Computed values

compound	space group	case	method	remark	E$_{vac}$ − E$_F$ [eV]
Co-Cu-Sn compound CoCu$_5$Sn$_6$	R$\bar{3}$	(11$\bar{2}$0)-oriented surface, film thickness 3.5 Å	BEEF-vdW	doubtful	4.46
tin bismuth phosphide Sn$_4$Bi$_2$P	R$\bar{3}$m	(10$\bar{1}$1)-oriented surface, film thickness 3.7 Å	vdW-DF-cx	-	4.04
Rh3Cu	I4/mmm	(100) surface, 5.6 Å film	optB88-vdW	-	5.22
La-Ag-Cu compound La$_2$AgCu	Pmn2$_1$	(100)-oriented surface, film thickness 4.7 Å	BEEF-vdW	-	3.13